DFT results

| formula | space group | system | theory | result |
|---|---|---|---|---|
| Sm-type Li | - | - | WC | resistivity times mean free path, ρλ (along c) 9.355 10⁻¹⁶ Ω m² |
| hcp Re | - | ε$_{biax}$ = +2.4% in the (0001) plane | DFT-PBEsol | resistivity times mean free path, ρλ (along c) 4.777 10⁻¹⁶ Ω m²; energy relative to the unstrained cell 36.52 meV/atom; mean in-plane stress, positive in tension 15.93 GPa |
| Be | P6$_3$/mmc | under uniaxial strain of -1.2% in the [0001] direction | DFT (LDA) | resistivity times mean free path, ρλ (along c) 23.58 10⁻¹⁶ Ω m² |
| TiZrN$_2$ | P-6m2 | in the HfZrN$_2$ lattice | DFT-PBEsol | resistivity times mean free path, ρλ (along c) 8.382 10⁻¹⁶ Ω m² |
| perovskite MgCNi$_3$ | - | ε$_{biax}$ = -1% in the (001) plane | DFT-PBEsol | resistivity times mean free path, ρλ (along c) 10.88 10⁻¹⁶ Ω m²; energy relative to the unstrained cell 2.645 meV/atom; mean in-plane stress, positive in tension -4.114 GPa |
| CuPt | P-6m2 | - | DFT-r2SCAN | resistivity times mean free path, ρλ (along c) 13.46 10⁻¹⁶ Ω m² |
| IrO2 | P42/mnm | +1.2% biaxial strain in the (001) plane | DFT-PBEsol | resistivity times mean free path, ρλ (along c) 15.96 10⁻¹⁶ Ω m²; energy relative to the unstrained cell 4.363 meV/atom; mean in-plane stress, positive in tension 5.374 GPa |
| AlB2-type ZrB$_2$ | - | 5 GPa | DFT-PBEsol | resistivity times mean free path, ρλ (along c) 24.04 10⁻¹⁶ Ω m² |
| LaPt2B2C | I4/mmm | - | DFT-PBEsol | resistivity times mean free path, ρλ (along c) 10.72 10⁻¹⁶ Ω m² |
| AlB2-type HfB$_2$ | P6/mmm | - | DFT-r2SCAN | resistivity times mean free path, ρλ (along c) 23.17 10⁻¹⁶ Ω m² |
| Ni$_2$Ga$_3$ | P-3m1 | +2% (0001) biaxial strain, out-of-plane dimension fixed | DFT-PBEsol | resistivity times mean free path, ρλ (along c) 18.27 10⁻¹⁶ Ω m²; mean in-plane stress, positive in tension 5.853 GPa |
| rocksalt TiC | - | ε$_{biax}$ = -1.2% in the (001) plane | DFT-PBEsol | resistivity times mean free path, ρλ (along c) 22.98 10⁻¹⁶ Ω m²; energy relative to the unstrained cell 5.724 meV/atom; mean in-plane stress, positive in tension -7.978 GPa |